First-principles data

Q: What does PBE+D3(BJ) give for ScSbSe2Te [#160] (uniaxially strained by +2.25% along [1-100], zero transverse strain)?
A: The directionally averaged hole effective mass (harmonic mean) is 0.434 mₑ, the strain energy is 3.314 meV per atom and the σ_uniaxial (tensile > 0) is 1.804 GPa.

Q: What does PBEsol give for Zn5CdS3Se3 [#8]?
A: The directionally averaged hole effective mass (harmonic mean) is 0.319 mₑ.

Task: estimate the r²SCAN result for ordered Ge0.75Si0.25O2 [#10].
Answer: directionally averaged hole effective mass (harmonic mean) 1.293 mₑ

Q: What does PBEsol give for Al2BN3 [#186]?
A: The directionally averaged hole effective mass (harmonic mean) is 0.788 mₑ.